Calculated properties

the Boltzmann equation for a metal (r²SCAN, scaled by Ziman's formula, with PBEsol's spin-orbit correction) gives ordered Hf0.5Zr0.5Al3 (I4mm) (spin-orbit: if heavy) a ρph(77 K) from Ziman's formula (r2SCAN, with any SOC correction) of 1.10 μΩ cm.
r²SCAN+rVV10 predicts that Nd2BiO2 (P-3m1) (remark: 4f moments left out) has a magnetization M of 0.0 μB/atom.
HSE06 gives TaPtAl (P63/mmc) an atomic volume of 16 Å^3/atom.
HSE06 predicts that Sn3SeS2 (Pnma) has a calculated energy gap of 1.0 eV.